low-density a-InGaZnO<sub>4</sub> model with ρ = 5.53 g·cm⁻³, O atom (bonded to 3 In and 1 Ga; 2.73 Å from the defect) at interstitial H (charge +1; as a hydroxyl; nearest metals In at 2.6 Å, In at 2.6 Å, Zn at 2.8 Å, Ga at 3.0 Å and Ga at 3.0 Å) by LAK on r2SCAN geometries (remark: such values missed their lab check; a learned potential made the glass) -> NQCC C_Q for ¹⁷O -2.41 MHz